DFT-PBEsol gives tetragonal intermetallic MoCo [P4/mmm] (on the lattice of MoIr) a calculated bandgap energy of 0.00 eV.
PBEsol+D3(BJ) gives tetragonal sodium zinc arsenate [I-4] (-2% uniaxial strain along [100]) a calculated bandgap energy of 3.04 eV.
DFT-HSE06 gives orthorhombic intermetallic MgY2Ni2 [Immm] (at 1.5 GPa) a calculated bandgap energy of 0.00 eV.
GAM gives orthorhombic intermetallic Ba6Sr2MgCa3 [Imm2] (remark: without LO-TO splitting) a highest Γ-point phonon frequency of 145 1/cm.